DFT results

formula  symmetry  system  method  remark  result
orthorhombic HgNa2Br4  Cmmm  neutral Hg vacancy, relative to the pure elements, supercell of 28 atoms  DFT-PBEsol  -  defect formation energy 3.24 eV
orthorhombic Cr2LuLaCSi2  Cmcm  -  r²SCAN+rVV10  -  formation energy per atom -0.43 eV per atom
hexagonal Al3ZnNb2  P63/mmc  (10-10) surface plane, 13.3 Å thick layer  optB88-vdW  doubtful: it includes the strain energy of another functional's geometry  surface energy γ 1.89 J/m²
trigonal ordered Ga0.75Al0.25Se  P3m1  Bi at the Se position (site 5 of 8), on 1 of 24 sublattice sites  DFT-r2SCAN  doubtful  calculated largest energy gap near the Fermi level 0.594 eV
rhombohedral CrSrF6  R-3m  (11-20) surface plane, 3.6 Å thick layer  PBEsol+SOC  doubtful: it includes the strain energy of another functional's geometry  surface energy γ 0.22 J/m²
trigonal SnZn8Mg3  P3m1  neutral Sn on the Mg site (next to 3 Mg, 1 Sn and 12 Zn), 36-atom supercell  DFT-PBEsol  -  density of states N(E) averaged over approximately EF ± 0.4 eV 0.298 states/eV per atom
orthorhombic PtTa5  Cmmm  (010) surface plane, 6.7 Å thick layer  r²SCAN+D3(BJ)-ATM  -  surface energy γ 3.35 J/m²
L12 Pt3Cr  Pm-3m  Sb at the Cr position, on 1 of 8 sublattice sites  optB86b-vdW  doubtful: it includes the strain energy of another functional's geometry  energy of substitution 0.54 eV